Calculated properties

With GFN1-xTB (tight binding), we obtain for a neutral Si interstitial in Si in I41/amd (under +1% of biaxial strain in the (001) plane, 32-atom cell, from the pure elements) a formation energy of 3.5 eV.

Calculations on a neutral N vacancy (next to 3 Al and 3 Sc) in rhombohedral Sc3GaAl4N8 in No. 166 (32-atom cell, μi = μi(pure element)) with PET-MAD-S 1.6+D3(BJ) (machine-learned potential) yield a formation energy of 4.8 eV.

With PET-OMat-S+D3(BJ) (machine-learned potential), we obtain for a neutral native Sb interstitial in monoclinic ScSb3Se4Te2 in No. 8 (30-atom cell, μi = μi(pure element)) a formation energy of 1.9 eV.

With PBE+D3, we obtain for a neutral Zn vacancy in stannite-type Cu2ZnSnS4 (32-atom cell, μi = μi(pure element)) (remark: doubtful: it includes the strain energy of another functional's geometry) a formation energy of 2.2 eV.

Calculations on a neutral Se-on-Te antisite in In2TeSe in R3m (28-atom cell, from the pure elements) with PBE+D3 (remark: doubtful: it includes the strain energy of another functional's geometry) yield a formation energy of -0.5 eV.

Calculations on a neutral Li vacancy in rhombohedral LiHg in No. 166 (32-site supercell, μ_Li at the Li-rich limit) with MACE-MPA-0 (machine-learned potential) (remark: doubtful: it relaxed to a cell whose proportions differ from the given one's by over 8%) yield a formation energy of 0.8 eV.

Calculations on a neutral O vacancy in cubic WO3 (32-site supercell, μ_W at the W-rich limit) with DFT (PBEsol) (remark: doubtful: it includes the strain energy of another functional's geometry) yield a formation energy of 0.5 eV.

Calculations on a neutral Ge vacancy (site 2 of 7) in trigonal SnGe7Si4 in No. 156 (36-atom cell, μi = μi(pure element)) with SevenNet-0 (machine-learned potential) yield a formation energy of 0.4 eV.